DFT results

When Ag on Zn's site next to N on O's site in wurtzite ZnO (space group P63mc) (charge +1, spin 1/2, about Cs symmetry, nucleus: Zn with 3 O at 1.94 to 1.96 Å, 3.09 Å from the atom with the most spin, mean of 2 alike) is calculated with hybrid DFT (HSE06) (remark: this charge is never the stable one; the ground state is unsure; the isotropic part lacks core polarization), the principal component of A(⁶⁷Zn) with the smallest absolute value is -55.8 MHz, the middle ⁶⁷Zn A-tensor principal value (ordered by magnitude) is -56.3 MHz and the ⁶⁷Zn HFC tensor eigenvalue of greatest magnitude is -68.2 MHz.